First-principles data

crystal, symmetry, system, theory, remark, result, lab value
monoclinic GaInAlPSb2, "P2_1, no. 4", "V_Ga×, vs. pure elements, 24 atoms/cell", rSCAN, doubtful: it includes the strain energy of another functional's geometry, E_form 2.58 eV, -
zinc-blende gallium antimonide(1 1 0), -, 17.1 Å slab, HSE06, -, E_vac − E_CBM 3.71 eV, "electron affinity 4.06 eV (single crystal, (110) face, photoelectric threshold minus gap)"
ilmenite-type CoTiO3, -, -, GGA-PBE, doubtful, total magnetic moment per atom 0.60 μ_B/atom, -
trigonal NiGa2S4 (nickel gallium sulfide), "P-3m1, no. 164", "two-dimensional structure, 1 monolayer", r2SCAN+D3(BJ), not the ground state, energy of cleavage 0.29 J m⁻², -
4Hb-tantalum diselenide, "P6_3/mmc, no. 194", -, MACE-MPA-0 (machine-learned potential), doubtful: it includes the strain energy of another functional's geometry, ΔHf -0.79 eV atom⁻¹, -
trigonal WTiNaO4, "P3m1, no. 156", "two-dimensional structure, N = 2 layers", HSE06, -, total magnetic moment per atom 0.11 μ_B/atom, -
TaNb2N3, -, "(10-10) film, about 7 Å thick ({11-20} on the underlying hexagonal axes), with As for the outermost N", GGA-PBE, -, mean nearest-neighbor separation 2.309 Å; height difference Δz between the highest and lowest atoms 7.703 Å; substituent–host nearest-neighbor distance in the film 2.709 Å, -
w-BN, P63mc, "(10-10) surface, 4.4 Å film", PET-OMat-S (machine-learned potential), -, surface energy σ -0.39 J m⁻², -
monoclinic BiSbSeTe2(0 1 0), "Cm, no. 8", 8.5 Å slab, GGA-PBEsol, -, surface energy σ 0.42 J m⁻², -
tetragonal AlBN2, "P-4m2, no. 115", "V_B×, vs. pure elements, 64 atoms/cell", GGA-PBEsol, -, E_form 6.92 eV, -
Nb3CN2, P-6m2, "neutral N vacancy, 24-atom cell, from the pure elements", MACE-MPA-0 (machine-learned potential), -, E_form 2.90 eV, -
trigonal AlGa4InSb6, "P3m1, no. 156", "V_Sb× (site 1 of 6), vs. pure elements, 36 atoms/cell", PW91, doubtful: it includes the strain energy of another functional's geometry, E_form 2.55 eV, -
trigonal Mo2SSe3, "P3m1, no. 156", "As_Se (site 1 of 3), 1/12 substitution", r2SCAN+D3(BJ), -, a-axis length 3.280 Å; c-axis lattice parameter 12.60 Å; ⟨d⟩ from the doped site to its 3 NNs 2.505 Å; volume change per atom -1.017 %, -
monoclinic Nb3TaN4, "C2, no. 5", "Nb_Ta×, vs. pure elements, 32 atoms/cell", GGA-PBEsol, -, E_form 0.01 eV, -
PbCdSeTe, R3m, "(11-20) surface, 6.4 Å film", HSE06, -, calculated VBM–CBM gap 2.30 eV, -
gamma-CuTi(0 0 1), -, 11.9 Å slab, GGA-PBE, -, surface energy σ 2.52 J m⁻², -
orthorhombic MoWO6, "Pmn2_1, no. 31", "two-dimensional structure, 1 monolayer", rev-vdW-DF2, doubtful, VBM depth below vacuum 9.00 eV, -
hexagonal NbTa5N6(10-10), "P-62m, no. 189", 9.0 Å slab, r²SCAN, -, electronic density of states near the Fermi level (within about 0.2 eV) 0.351 states/eV per atom, -
tetragonal NaRbHI(1 1 0), "P4mm, no. 99", 6.1 Å slab, AM05, -, E_vac − E_CBM 0.63 eV, -
Hf2SeSTe2, -, sheet, GGA-PBEsol, doubtful, WF 4.75 eV, -
orthorhombic ZnMgGa2Al2O8, "Imm2, no. 44", -, r²SCAN, -, effective mass of electrons 0.33 m0, -
monoclinic BiBa2Sb2, "C2/m, no. 12", "V_Ba×, 25-atom simulation cell", optB88-vdW, -, electronic density of states near the Fermi level (within about 0.4 eV) 0.469 states/eV per atom, -
Ni2PAsS2, P21, -, GGA-PBE, -, ΔHf -0.34 eV atom⁻¹, -
monoclinic ZrHf2S6, "C2/m, no. 12", "two-dimensional structure, 1 monolayer", GGA-PBEsol, -, calculated minimum direct band gap 1.172 eV, -